tungsten diselenide (WSe₂), two-dimensional crystal, bilayer, 180° twist, Se on top of W / r2SCAN / electron affinity 3.7 eV
ordered In₀.₅Ga₀.₅Te, two-dimensional crystal, bilayer, parallel stacking, Te over Ga / r2SCAN+D4 (remark: doubtful) / electron affinity 3.9 eV
Zn₂PI, two-dimensional crystal, bilayer, 180° twist, I on top of P / PBE+D3(BJ) (remark: doubtful) / electron affinity 3.7 eV
Tl2O, sheet, two layers, turned 180°, Tl over a deeper Tl / PBEsol+D3(BJ) / electron affinity 4.1 eV
PtSe2, sheet, two layers, parallel, Se over Pt / PBE+D3(BJ) / electron affinity 4.5 eV
PtSSe, two-dimensional crystal, bilayer, 180° twist, Se on top of Se / LDA (remark: doubtful) / electron affinity 5.4 eV
Ge₂SbBiSe₅, two-dimensional crystal, bilayer, parallel stacking, Se over Sb / r2SCAN+rVV10 (remark: doubtful) / electron affinity 4.6 eV
Bi₂Te₂Se, two-dimensional crystal, bilayer, parallel stacking, Te over Bi / PBE+D3(BJ) / electron affinity 4.5 eV
WSSe, sheet / LDA (remark: doubtful) / electron affinity 4.2 eV
MoTe2, sheet, two layers, parallel, Te over Te / LDA / electron affinity 4.0 eV
hafnium disulfide (HfS₂), two-dimensional crystal, bilayer, parallel stacking, S over S / LDA / electron affinity 5.5 eV
platinum disulfide (PtS₂), two-dimensional crystal, two monolayers stacked with a 180° twist, sulfur above deeper-lying sulfur / PBE (remark: doubtful) / electron affinity 4.7 eV
CdInAlS4, sheet / PBE+D3(BJ) (remark: doubtful) / electron affinity 4.1 eV
boron phosphide (BP), two-dimensional crystal, bilayer, parallel stacking, B over B / rev-vdW-DF2 / electron affinity 4.6 eV
indium monotelluride (InTe), two-dimensional crystal / HSE06 / electron affinity 3.5 eV
tungsten ditelluride (WTe₂), two-dimensional crystal, 2L, θ = 0°, Te-over-hollow registry / LDA (remark: doubtful) / electron affinity 3.9 eV